| crystal | case | functional | remark | result |
|---|---|---|---|---|
| a free-standing (100) film of 8 cation layers cut from polar orthorhombic (Pca21) HfO2 | polar axis c, in-plane lattice relaxed, with areas as cut, bare | PBEsol on r2SCAN+rVV10 geometries | not checked against measurements | surface energy (mean of both faces) 1.47 J/m2; energy relative to the bulk monoclinic (P21/c) phase 349.4 meV per cation; energy of the crystal that it was cut from relative to the bulk monoclinic (P21/c) phase 60.0 meV per cation; magnitude of the difference between its faces' vacuum levels 0.00 eV |
| isolated slab with 6 metal-atom layers built from bulk P42/nmc Hf0.5Zr0.5O2 in the (110) orientation | indexed with a = 3.6 Å, b = 3.6 Å, c = 5.2 Å, Hf and Zr on alternating planes, each surface with 2 × (2 F in place of one O) per 26 Å² | PBEsol on r2SCAN+rVV10 geometries | not checked against measurements; it may have no barrier to the lower form; only metastable | surface energy (mean of both faces, relative to the crystal and free HF and H2O at 0 K) -1.25 J/m2; energy relative to the bulk monoclinic (P21/c) phase and free HF and H2O at 0 K -235.2 meV per cation; energy change from the bare film (per O replaced by 2 F, taking up HF and giving off H2O, negative if favorable) -2.550 eV; magnitude of the difference between its faces' vacuum levels 0.00 eV |
| a free-standing (010) film of 6 cation layers cut from monoclinic (P21/c) ZrO2 | with 1 × (O added as a peroxide) on each face per 27 Å² cell | one-shot HSE06 on r2SCAN+rVV10 orbitals and geometries | not checked against measurements | surface energy (mean of both faces, relative to the crystal and free O2 at 0 K) 1.35 J/m2; energy relative to the bulk monoclinic (P21/c) phase and free O2 at 0 K 375.7 meV per cation; energy change from the bare film (per O added as a peroxide, taking up O2, negative if favorable) 0.088 eV; change in ionisation energy from the bare film (from the bulk band edge, mean of both faces) 0.02 eV |